First-principles data

formula, space group, case, functional, remark, result
In₆NP₄As, "P3m1, no. 156", at 0.5 GPa, PET-OMat-S (machine-learned potential), without LO-TO splitting, maximum zone-center phonon frequency (no LO-TO splitting) 475 1/cm
BaCuP, "P6₃/mmc, no. 194", -, PBEsol, -, density of states N(E) averaged over approximately EF ± 0.2 eV 0.193 states/eV per atom
TiSi3C4, Pmm2, -, M06-SX, -, calculated Eg 2.3 eV
BaMgOS, "P6₃mc, no. 186", -, SevenNet-l3i5 (machine-learned potential), -, lowest ω_opt(Γ) (< 0 if imaginary) 49.07 1/cm
Sr2Fe2OS2Cl2, I4/mmm, -, HSE06, -, mean atomic volume 20 A^3/atom
Ba2CdF6, P-3m1, -, DD-RSH-CAM, -, calculated Eg 10.7 eV
hexagonal close-packed Ir, -, +2.4% (112̄0) biaxial strain, r2SCAN, -, density of states N(E) averaged over approximately EF ± 0.2 eV 1.202 states/eV per atom; avg. Fermi velocity vF 5.344 10⁵ m/s; strain energy 34.93 meV per atom; mean in-plane stress (negative in compression) 15.69 GPa
WPt₅, "R32, no. 155", -, PBEsol, doubtful, ρλ product along [001] 13.44 10⁻¹⁶ Ω m²